First-principles data

[r²SCAN] intermetallic CaZn [#221]: computed band gap = 0.0 eV
[mBEEF] intermetallic Sc2Zn2Sn [#127], neutral scandium on the zinc site (ScZn), 30-atom host supercell, chemical potentials taken from the elemental phases (remark: doubtful: it includes the strain energy of another functional's geometry): E_f = 1.8 eV
[HSE06] gallium aluminum antimonide Ga4Al3Sb7 [#146], neutral antimony monovacancy (VSb) (next to 2 Al and 2 Ga), periodic cell with 28 atoms: computed maximum bandgap in the neighbourhood of the Fermi energy = 0.457 eV, computed energy separation between the highest filled and lowest empty states = 0.000 eV
[rVV10] Yb3InC [Pm-3m]: DOS near EF (about ±0.4 eV) = 1.257 states/eV per atom
[HSE06] (100) intermetallic Zr2PtNi2 surface [#127], 6.9-Å-thick slab (remark: doubtful: it includes the strain energy of another functional's geometry): surface formation energy = 2.1 J/m2
[BEEF-vdW] intermetallic TaPtZn2 [#99], tungsten incorporated on the tantalum sublattice (WTa), 1 out of 8: DOS near EF (about ±0.4 eV) = 0.351 states/eV per atom
[WC] rubidium lithium cadmium sulfide RbLiCdS2 [#119], neutral lithium monovacancy (VLi), 25-atom host supercell, chemical potentials taken from the elemental phases (remark: doubtful: it includes the strain energy of another functional's geometry): E_f = 3.1 eV
[r²SCAN] yttrium tantalum oxide Y3TaO7 [#63], hafnium incorporated on the tantalum sublattice (HfTa), 1 out of 4: length of lattice vector a = 7.392 Å, b = 10.54 Å, unit-cell parameter c = 7.476 Å, ⟨dNN⟩ (dopant site, 6-fold coordination) = 2.067 Å, relative change in volume per atom = 0.419 %
[PBEsol] FePt4Zn [P4/mmm], (110) surface, 7.7 Å film: mean nearest-neighbour distance = 2.593 Å, vertical distance between the film's topmost and bottommost nuclei = 6.162 Å, shortest nearest-neighbor distance = 2.548 Å
[LDA] GeI2 (germanium diiodide) [#164], two-dimensional (2D) nanosheet, thickness of 2 layers: ionization energy = 5.8 eV
[PBEsol] Ga2Pt2FeMnTi2 [#115], chromium incorporated on the manganese sublattice (CrMn), 1 out of 4: length of lattice vector a = 4.240 Å, unit-cell parameter c = 6.013 Å, ⟨dNN⟩ (dopant site, 8-fold coordination) = 2.602 Å, relative change in volume per atom = 0.138 %
[PBEsol] Na2CdGeO4 [I-4], (100) surface, 7.7 Å film: computed direct gap Eg,dir = 1.737 eV
[HSE06] calcium magnesium oxide Ca6Mg2O [#225], chlorine incorporated on the oxygen sublattice (ClO), 1 out of 4: substitution energy E_sub = 2.6 eV
[vdW-DF2] CoCu2Al2 [I4mm], (110) surface, 8.4 Å film (remark: doubtful: it includes the strain energy of another functional's geometry): surface formation energy = 0.8 J/m2
[PBEsol] intermetallic TiPt2CuAl2 [#10]: DOS near EF (about ±0.4 eV) = 0.445 states/eV per atom
[SG4] intermetallic W2RuIr4Cu [#156] (remark: doubtful: it includes the strain energy of another functional's geometry): heat of formation = -0.1 eV atom⁻¹
[r²SCAN+D3(BJ)-ATM] lanthanum indium germanide La2InGe [#38], (010) face, 6.9-Å-thick slab (remark: doubtful: the cell's symmetry or starting geometry may have kept it from a lower structure): surface formation energy = 1.3 J/m2
[r²SCAN] SnMo3S7Te [#156], scandium incorporated on the molybdenum sublattice (ScMo) (site 1 of 3), 1 out of 9 (remark: doubtful: it includes the strain energy of another functional's geometry): substitution energy E_sub = -1.2 eV
[PET-MAD-S 1.6 (machine-learned potential)] PtMo3Se4Te4 [#160]: elastic stiffness c44 = 26.39 GPa, highest Γ-point phonon frequency of the simulation cell = 308.7 1/cm, isotropic Poisson ratio (VRH) = 0.288, longitudinal sound velocity vl (polycrystalline) = 3.664 km/s, isotropic aggregate VS = 1.998 km/s, θD from elastic constants = 232.0 K
[r²SCAN] intermetallic MgMnPd6 [#107], neutral manganese on the magnesium site (MnMg), periodic cell with 32 atoms: avg. 1NN radial relaxation around the defect (+ outward, − inward) = -0.012 Å, largest atomic shift in the host crystal = 0.017 Å
[r²SCAN] H6InGaN2F6 [#8]: heat of formation = -1.7 eV atom⁻¹
[HSE06] magnesium metasilicate perovskite, bromine incorporated on the oxygen sublattice (BrO) (4-fold site), 1 out of 24: substitution energy E_sub = 11.7 eV
[r²SCAN] (10-11) intermetallic BaZn2Bi2 surface [#164], 7.2-Å-thick slab: mean nearest-neighbour distance = 2.850 Å, vertical distance between the film's topmost and bottommost nuclei = 4.239 Å, shortest nearest-neighbor distance = 2.647 Å
[PET-OMAD-S (machine-learned potential)] Cd4SSe2Te [I-42m], (100) surface, 15.3 Å film (remark: doubtful: the cell's symmetry or starting geometry may have kept it from a lower structure): surface formation energy = 0.6 J/m2